Computed values

Formula & Symmetry & System & Functional & Density ρ [g/cc] & ⟨d$_{NN}$⟩ [Å] & Minimum first-shell distance around Pb [Å] & Longest Pb–neighbour distance in the first coordination sphere [Å] & Strain perpendicular to the (001) plane [%] & experimental value \\
\hline
rock-salt PbSe & Fm-3m & +2% biaxial strain in the (001) plane & r²SCAN & 7.810 & 3.072 & 3.072 & 3.147 & -0.407 & unstrained PbSe (Fm-3m): density 8.1 g/cm³ (300 K) \\